First-principles data

Q: What does DFT-HSE06 give for a defect pair of hydrogen at an interstitial site and phosphorus on the nitrogen site in α-gallium(III) nitride (charge 0, spin 1/2, about Cs symmetry, nucleus: Ga with 4 N at 1.91 to 1.96 Å, 4.21 Å from the atom with the most spin, mean of 2 alike) (remark: this charge is never the stable one; the isotropic part lacks core polarization)?
A: The ⁶⁹Ga principal hyperfine coupling constant (smallest in magnitude) is 32.0 MHz, the middle principal value of A(⁶⁹Ga) by magnitude is 32.0 MHz and the gallium-69 hyperfine parameter along the principal axis of strongest coupling is 38.9 MHz.